DFT results

crystal & space group & case & method & remark & band-gap energy at the highest point of the r2SCAN stress–strain curve [eV] \\
\hline
GaSb (gallium(III) antimonide) & F-43m & in compression along [111], other stresses relaxed & HSE06 on r2SCAN geometries & past the first instability in r2SCAN; on a coarse k-mesh that may miss the band edges & 0.00 \\